Simulation summary

| crystal | symmetry | theory | result |
|---|---|---|---|
| monoclinic Ca5Ga2 | C2/c, monoclinic | r2SCAN meta-GGA | net magnetic moment 0.00 μB/atom |
| (110) orthorhombic InGaAs2 surface | Pmc21, orthorhombic | r2SCAN meta-GGA | ionization energy 5.12 eV |